Computed values

r2SCAN predicts that La2RhZn7 (No. 115) has a resistivity–mean free path product along the worst axis of 23.2 ×10⁻¹⁶ Ω m².